MgZn5O6 (P-4m2) by HSE06@PBE → calculated bandgap 2.90 eV
CoPtSi2, thin (010)-oriented layer, about 12 Å thick (on the ordered crystal's own axes), with Ni for the outermost Pt by PBEsol → mean nearest-neighbor separation 2.267 angstrom, separation of the outermost nuclei along the surface normal 10.10 angstrom, first-neighbor distance from a substitutional site to the film's host atoms 2.226 angstrom